First-principles data

We ran B3LYP-D4/C-PCM on the aqueous-phase attack of the H$_{2}$F$_{3}$⁻ ion that cleaves the Si–N bond of Si(NH$_{2}$)(OH)$_{2}$-N(SiH$_{3}$)$_{2}$ (a cluster representing silicon nitride) (1 M etchant, 3 more waters treated explicitly, associative channel) (remark: this method missed its lab check; probably overstates the barrier, as another protonated group would leave first; ωB97M-V's Si-N barriers are far below those from measured etch rates) and found that its Gibbs free energy at 25 °C of the upper point relative to the lower point (points taken from the ωB97M-V barrier) is 27.6 kJ mol⁻¹.
We ran B3LYP-D4/C-PCM on the aqueous oxidation of the Ge-H bond of GeH(GeH3)(OH)-H (a cluster model of germanium) by H2O2 (3 further explicit waters, etchant at 1 mol/L, multistep oxidation) (remark: this method missed its lab check; ωB97M-V's barriers for Ge and SiGe are far above those from measured etch rates) and found that its Gibbs free energy at 25 °C of the upper point relative to the lower point (points taken from the ωB97M-V barrier) is 143.1 kJ mol⁻¹.
When the aqueous cleavage of the Si-N bond of SiF2-NH in the ring SiF2NH(SiH2NH)3 (a cluster model of silicon nitride) by F⁻ (3 further explicit waters, etchant at 1 mol/L, associative path) is calculated with B3LYP-D4/C-PCM (remark: this method missed its lab check; ωB97M-V's Si-N barriers are far below those from measured etch rates), the Gibbs free energy at 25 °C of the upper point relative to the lower point (points taken from the ωB97M-V barrier) is 62.4 kJ mol⁻¹.
We ran B3LYP-D4/C-PCM on OH⁻-induced Si–Si cleavage of SiH(SiH$_{3}$)F-SiH$_{3}$ in water (cluster model for Si) (1 M etchant, 3 more waters treated explicitly, associative channel) (remark: this method missed its lab check) and found that its Gibbs free energy at 25 °C of the upper point relative to the lower point (points taken from the ωB97M-V barrier) is 33.7 kJ mol⁻¹.